DFT results

[optB88-vdW on rev-vdW-DF2 geometries] bare θ-TaN(0001), ending in Ta, ordered monolayer of the phosphonic acid C18H39O3P (R-PO(OH)2 → RPO3H* + ½ H2, R = octadecyl), 3.84 molecules per nm², 2 per cell (remark: this kind of calculation missed its lab check; such changes were mostly too negative; noisy by about 0.05 eV; a head's P has sunk onto the metal, so it's no plain phosphonate; a packing that reacted further is lower, so the layer may not last; a proton has passed between the heads, so the equation gives their average form): work-function modification Δϕ due to the coating = -2.10 eV
[HSE06] GaN, Mn_Ga center, charge +1, spin 3/2, about Cs symmetry, nucleus: N with 1 Mn at 1.88 Å and 3 Ga at 2.00 to 2.01 Å, 1.88 Å from the atom with the most spin: p-projected spin magnetization within the atom's PAW sphere = -0.088 electrons
[HSE06] alpha-quartz SiO2 (P3_221), Hf_Si-N_O, charge state +2, total spin 1/2, approximate point group C1: total net spin on hafnium atoms = 0.01 electrons, total net spin on nitrogen atoms = 0.61 electrons, total net spin on oxygen atoms = 0.37 electrons, total net spin on silicon atoms = 0.01 electrons
[r2SCAN+rVV10] HCOOH on unpassivated, bare Pd(111), 0.95 intact molecules per nm²: distortion energy of the surface on adsorption = 0.02 eV, adsorbate contribution to the deformation energy = 0.09 eV, adsorbate-surface interaction energy E_int at the adsorbed geometry = -0.92 eV, adsorption energy contribution from nonlocal vdW correlation = -0.24 eV, ΔZPE of adsorption = 0.00 eV, harmonic wavenumber of the highest-frequency adsorbate mode = 3072 cm-1